SiO2(101) surface (α-cristobalite) bearing 4.9 OH/nm² as single silanols, reaction O-SiMe3* + OH → O-SiMe2(OH)* + Me (ligand's substitution by a radical; following O-H* + SiMe3(NMe2) → O-SiMe3* + HNMe2; the grafted Si is bonded to one O of the surface), lateral cell area of 1.63 nm²
functional: transition-state theory on ωB97M-V//r²SCAN+rVV10
remark: not checked against measurements; a barrierless path may exist; other bonds change too
log₁₀ of the rate of crossing the barrier from the gas, per free site, in s⁻¹, at p = 1 Torr and T = 100 °C: 0.1
log₁₀ of the rate of crossing the barrier from the gas, per free site, in s⁻¹, at p = 1 Torr and T = 200 °C: 0.6
log₁₀ of the rate of crossing the barrier from the gas, per free site, in s⁻¹, at p = 1 Torr and T = 300 °C: 1.0
log₁₀ of the rate of crossing the barrier from the gas, per free site, in s⁻¹, at p = 1 Torr and T = 400 °C: 1.3

ZnInGaO4 (R3m, rhombohedral), point defect Be_Ga, ordered structure, charge state -1, phonon-carrier scattering neglected, defect concentration 1×10²⁰ cm⁻³, directionally averaged
functional: r²SCAN + T-matrix and Boltzmann transport
remark: this method missed its lab check on dopants that give free carriers; the defect's scattering is probably a little low; the real, disordered material conducts heat much less well
thermal conductivity (lattice part, 200 K): 34.3 W m⁻¹ K⁻¹
thermal conductivity (lattice part, 400 K): 15.3 W m⁻¹ K⁻¹
thermal conductivity (lattice part, 600 K): 9.98 W m⁻¹ K⁻¹

LaLuO3 (ilmenite type), space group R-3, zero stress
functional: r²SCAN+rVV10
remark: not checked against measurements; the ilmenite-type cell's phonons weren't tested
average La bond length: 2.424 Å
effective number of nearest neighbors around La: 5.7
average Lu bond length: 2.217 Å
effective number of nearest neighbors around Lu: 5.9

V_O in a-In-Zn-O (In:Zn = 1:1), sample #2 (162 atoms), Fermi level at the CBM, relative to ½O2
functional: DD-PBE0
remark: a learned potential made the glass; not checked against measurements
formation energy of the most stable site plus percolation barrier for migration, charge +2: 3.46 eV